Computed values

According to r2SCAN+rVV10, Bi2InS4 (Pbam, orthorhombic) (remark: has imaginary modes; without LO-TO splitting) has an ω_max(Γ) of 265 cm^-1.

According to DFT-r2SCAN, CuCoOS (P21/m) (remark: has imaginary modes; without LO-TO splitting) has an ω_max(Γ) of 686 cm^-1.